First-principles data

compound	space group	system	theory	result
CrO2Sr	P4/mmm	-	r2SCAN+U	density 5.22 g/cm³
MgRh2Tl	Cmmm	-	r2SCAN	density 11.15 g/cm³; energy above competing phases 22 meV/atom; cohesive energy 3.94 eV/atom; states at Fermi level 0.35 per eV per atom
B2BaC6	P6/mmm	-	r2SCAN	density 3.16 g/cm³; cohesive energy 6.93 eV/atom; states at Fermi level 0.038 per eV per atom
C2CaN2Ni	R-3m	-	r2SCAN+rVV10	density 2.65 g/cm³; energy above competing phases 432 meV/atom; cohesive energy 5.63 eV/atom; states at Fermi level 0.11 per eV per atom
Be2Re2Si	I4/mmm	-	r2SCAN	density 11.66 g/cm³; cohesive energy 5.27 eV/atom; states at Fermi level 0.913 per eV per atom
CsGdSe2	R-3m	-	r2SCAN+rVV10	density 5.70 g/cm³; cohesive energy 4.63 eV/atom
RbNa3SiO4	C2/c	-	r2SCAN	density 3.27 g/cm³; energy above competing phases 3 meV/atom; cohesive energy 4.47 eV/atom
MgO3Sn	R3c	-	vdW-DF-cx	density 5.63 g/cm³; energy above competing phases 1 meV/atom
K4V2O7	C2/m	-	r2SCAN+U	density 2.72 g/cm³; energy above competing phases 59 meV/atom
GeBrCl	C2/m	-	rev-vdW-DF2	density 3.67 g/cm³; energy above competing phases 8 meV/atom
CIr4Mg4Si	C2	no spin	r2SCAN	density 9.37 g/cm³; cohesive energy 5.18 eV/atom; states at Fermi level 0.174 per eV per atom
AuBP2	P42/ncm	-	r2SCAN	density 6.67 g/cm³; cohesive energy 4.40 eV/atom
BeS2Zn	I-42d	-	PBE	density 3.37 g/cm³; energy above competing phases 15 meV/atom; cohesive energy 3.67 eV/atom
NaMgVO4	R-3	-	r2SCAN+rVV10	density 2.83 g/cm³; energy above competing phases 18 meV/atom; cohesive energy 5.43 eV/atom
Rb2NaYF6	I4/m	-	r2SCAN+rVV10	density 3.92 g/cm³; cohesive energy 4.87 eV/atom
Mo2NaO4	P21/m	-	PBEsol	density 5.52 g/cm³